When Rb2Ag2SeTe (P-6m2) (-3% biaxial strain in the (10-10) plane, other dimensions held) is calculated with DFT-r2SCAN, the calculated VBM–CBM gap is 0.25 eV.

We ran DFT-HSE06 on monoclinic Sr₂SeS₂ (C2/m) and found that its calculated VBM–CBM gap is 2.09 eV.